First-principles data

| Compound | Symmetry | Functional | Remark | Magnetization M [μB/atom] |
|---|---|---|---|---|
| Sr3Sc4O9 | R3 | r2SCANh | - | 0.0 |
| AlFe | #123 | DFT-r2SCAN | - | 0.0 |
| perovskite CrPrO3 | - | r2SCAN+rVV10 | 4f moments left out | 0.0 |
| CuZr4O2 | #63 | r2SCAN+rVV10 | - | 0.0 |